Q: What does r²SCAN give for CaFe3O5 (Cmcm)?
A: The shear modulus is 82 GPa and the Young's modulus is 214 GPa.

Task: estimate the r2SCAN+rVV10 result for Ca3WO6 (tricalcium tungstate) (P21/c).
Answer: shear modulus 71 GPa and Young's modulus 182 GPa

Q: What does r²SCAN give for Au2Mg3Tm (Pmc21)?
A: The shear modulus is 23 GPa and the Young's modulus is 63 GPa.

Q: What does r²SCAN give for Ga3La3Ni2 (C2/m)?
A: The shear modulus is 29 GPa and the Young's modulus is 75 GPa.

Task: estimate the r²SCAN result for Cd4Al6O12S (I-43m).
Answer: shear modulus 35 GPa and Young's modulus 94 GPa

Task: estimate the r²SCAN result for Ni2ScSn2V (R3m).
Answer: shear modulus 67 GPa and Young's modulus 170 GPa

Task: estimate the r²SCAN result for Sn2Y (Cmcm).
Answer: shear modulus 41 GPa and Young's modulus 100 GPa

Task: estimate the r2SCAN+rVV10 result for LiTaSe3 (C2).
Answer: shear modulus 18 GPa and Young's modulus 45 GPa

Task: estimate the r²SCAN result for Nb5S2Se2 (C2/m).
Answer: shear modulus 64 GPa and Young's modulus 166 GPa

Q: What does r²SCAN give for Co2FeGa (Fm-3m)?
A: The shear modulus is 105 GPa and the Young's modulus is 269 GPa.

Q: What does r2SCAN+U give for BaNiO5Y2 (Immm)?
A: The shear modulus is 76 GPa and the Young's modulus is 195 GPa.

Q: What does r2SCAN+rVV10 give for GaGe2As (I-42d)?
A: The shear modulus is 46 GPa and the Young's modulus is 113 GPa.